Within HSE06 on r2SCAN geometries, an O atom (bonded to 1 In, 1 Ga and 1 Zn at 1.82 to 2.10 Å) in amorphous In-Ga-Zn oxide (In:Ga:Zn = 1:4:1) (defect-free, quenched sample 7) (remark: such values missed their lab check; a learned potential made the glass) is found to have a ¹⁷O quadrupole coupling C_Q (eQV_zz/h) of 5.98 MHz.